Q: What does DFT (r2SCAN) give for As2O3 in Fdd2 (remark: doubtful)?
A: The average electron effective mass is 1.23 m₀.

Measurements on O3W (P21/c) find an electron mass of 0.9 m_e (298 K, approximate value).
Task: estimate the DFT (PBE) result for O3W in P-421m (remark: doubtful).
Answer: average electron effective mass 0.36 m₀

Task: estimate the DFT (PBEsol) result for SrSc2HfO6 in Imm2 (-0.75% biaxial strain in the (001) plane).
Answer: average electron effective mass 1.29 m₀

Task: estimate the DFT-LDA result for BiInS2Te in Imm2.
Answer: average electron effective mass 0.87 m₀

Q: What does DFT (r2SCAN) give for GaInLu2O6 in P-6m2?
A: The average electron effective mass is 0.36 m₀.

Task: estimate the TASK result for Cu2GaAlO4 in Pnnm.
Answer: average electron effective mass 0.61 m₀

Q: What does rev-vdW-DF2 give for GeSnO2 in P4mm?
A: The average electron effective mass is 0.28 m₀.

Task: estimate the DFT (PBEsol) result for AsGaN4Sc2 in Pm.
Answer: average electron effective mass 0.47 m₀

Q: What does DFT (PBE) give for Ge3N8Si3 in Cc (+2% biaxial strain in the (010) plane)?
A: The average electron effective mass is 0.35 m₀.

Task: estimate the DFT (PBEsol) result for FeNbO4 in Cmmm (remark: doubtful: the gap is so narrow that the bands may be inverted).
Answer: average electron effective mass 2.74 m₀

Q: What does DFT-LDA give for Mg4Se3Te in R3m (-3% biaxial strain in the (0001) plane)?
A: The average electron effective mass is 0.17 m₀.

Task: estimate the DFT (PBE) result for Cu2InO4Sc in P-31m (+1.5% uniaxial strain along [0001]).
Answer: average electron effective mass 0.61 m₀

In the lab, unstrained CSi (phase not stated) shows an electron mass of 0.6 m_e (mean value).
Task: estimate the GFN1-xTB (tight binding) result for 14H-CSi (-3.6% biaxial strain in the (0001) plane, other dimensions held).
Answer: average electron effective mass 0.63 m₀

Task: estimate the DFT (PBE) result for HfO6PbSr2 in Amm2.
Answer: average electron effective mass 0.25 m₀

Q: What does DFT (PBE) give for GeSc2SeTe3 in Imm2 (remark: doubtful: the gap is so narrow that the bands may be inverted)?
A: The average electron effective mass is 0.37 m₀.

Task: estimate the GLLB-SC result for HgS2Zn in Cm.
Answer: average electron effective mass 0.12 m₀

Task: estimate the DFT (PBEsol) result for MnO6Se2 in P21/c (+3% uniaxial strain along [001]).
Answer: average electron effective mass 1.68 m₀

Q: What does DFT-LDA give for Br6K2Se in Fm-3m (-0.5% uniaxial strain along [110]) (remark: doubtful)?
A: The average electron effective mass is 0.26 m₀.

Q: What does DFT-LDA give for a 2D slab of Ga6SSe5?
A: The average electron effective mass is 0.16 m₀.

Q: What does DFT (PBEsol) give for O6SnSr2Ti in Fm-3m (on the lattice of Ba2TiSnO6)?
A: The average electron effective mass is 0.47 m₀.

Q: What does DFT (PBEsol) give for Cu2Se4ZnZr in I-42m?
A: The average electron effective mass is 0.60 m₀.

Task: estimate the AM05 result for Br2LiTl in P4/mmm.
Answer: average electron effective mass 0.36 m₀

Task: estimate the PBE+D3(BJ) result for GaIn3Se4 in Pm (remark: doubtful: the gap is so narrow that the bands may be inverted).
Answer: average electron effective mass 0.07 m₀

Task: estimate the rev-vdW-DF2 result for Ga4Se3S in P3m1.
Answer: average electron effective mass 0.15 m₀

Q: What does DFT (PBE) give for cubic perovskite CaHfO3 in Pm-3m?
A: The average electron effective mass is 0.52 m₀.

Task: estimate the TPSS result for GaMgO4Sc in R3m (+4.5% uniaxial strain along [0001]).
Answer: average electron effective mass 0.39 m₀

Q: What does DFT (PBE) give for Ta2O5 in Pmmn?
A: The average electron effective mass is 0.47 m₀.

Task: estimate the PBE+D3(BJ) result for OSr2Te in R-3m.
Answer: average electron effective mass 0.40 m₀

Q: What does DFT (PBE) give for a 2D slab of Re2SSe3 (-0.75% biaxial strain in its plane)?
A: The average electron effective mass is 1.42 m₀.

Task: estimate the BLYP+D3 result for MgS in P63mc.
Answer: average electron effective mass 0.26 m₀

Q: What does DFT (PBEsol) give for Sc2AlN3 in Immm (+0.5% biaxial strain in the (001) plane) (remark: doubtful)?
A: The average electron effective mass is 0.30 m₀.

Task: estimate the DFT (PBEsol) result for Ba3O9SnTi2 in Pmm2 (+4.5% uniaxial strain along [010]).
Answer: average electron effective mass 0.58 m₀